First-principles data

| compound | symmetry | theory | result |
|---|---|---|---|
| TlBaBiTeO₆ | No. 129 | DFT-r2SCAN | shear modulus 23 GPa; Young's modulus 65 GPa |
| CuNbMo₂S₆ | No. 62 | r2SCAN+rVV10 | density 5.11 g/cm³; energy above competing phases -2 meV/atom; cohesive energy 5.14 eV/atom |